DFT results

Hg₂BeTe₃ (Cmc2₁), Na_Hg
functional: a hydrogen-like model (on r²SCAN+rVV10's band mass)
remark: a hydrogen-like estimate
deepest defect transition level, from the nearer of the VBM and CBM: 0.02 eV
acceptor transition level of the dopant relative to the valence-band maximum: 0.02 eV

alacranite (As₈S₉) (P2/c), Ge_As
functional: r²SCAN+rVV10, against HSE06's band edges
deepest defect transition level, from the nearer of the VBM and CBM: 0.89 eV
donor transition level below the conduction band minimum: 2.06 eV
acceptor transition level of the dopant relative to the valence-band maximum: 0.89 eV

HgCd₂Se₃ (Cc), As_Se
functional: r²SCAN+rVV10, against HSE06's band edges
deepest defect transition level, from the nearer of the VBM and CBM: 0.24 eV
donor transition level below the conduction band minimum: 0.69 eV
EA − EV: 0.24 eV
classical capture barrier height in the configuration coordinate diagram: 0.84 eV
peak position of the acceptor luminescence band: 0.64 eV

SiSeS (P2₁/c), Cl_S
functional: r²SCAN+rVV10, against HSE06's band edges
deepest defect transition level, from the nearer of the VBM and CBM: 1.78 eV
depth of the impurity donor level below the bottom of the conduction band: 1.91 eV
EA − EV: 2.54 eV